Computed values

At the DFT (r2SCAN) level, cubic NiAlP in F-43m shows an enthalpy of formation of -0.56 eV atom⁻¹.
According to DFT (r2SCAN), rhombohedral Pb<sub>2</sub>Sn<sub>2</sub>S<sub>3</sub>Se in R-3m has an enthalpy of formation of -0.55 eV atom⁻¹.
At the HISS level, the monoclinic Zn<sub>2</sub>Ge<sub>3</sub>O<sub>8</sub> (100) surface in C2/m (slab thickness = 9.6 Å) shows a calculated VBM–CBM gap of 5.60 eV.
According to DFT (PBEsol), Nb2Pt3 in Immm has a Debye temperature Θ<sub>D</sub> from the average sound velocity of 355.2 K.
At the PET-OMat-S (machine-learned potential) level, monoclinic Ca<sub>4</sub>Ir<sub>4</sub>RuAu<sub>3</sub> in P2/m shows a V/N of 19.2 Å³ per atom.
According to hybrid DFT (HSE06), orthorhombic Ta<sub>3</sub>NbRu<sub>2</sub> in Amm2 has a calculated VBM–CBM gap of 0.00 eV.
According to DFT (PBEsol), a sodium substitutional on calcium in cubic CaAgRhH<sub>6</sub> in F-43m (sublattice concentration 1/8) (remark: doubtful: the moment doesn't fit the electron count, so bands are partly filled on this k-mesh) has a net spin magnetic moment per cell of 0.646 μ_B and a maximum local spin moment of 0.032 μ_B.
According to DFT (r2SCAN), an iridium substitutional on platinum (4-fold site) in monoclinic Pd<sub>3</sub>Pt<sub>2</sub>NiGe<sub>3</sub> in Pm (sublattice concentration 1/8) has an average DOS within approximately ±0.4 eV of the Fermi level of 0.289 states/eV per atom.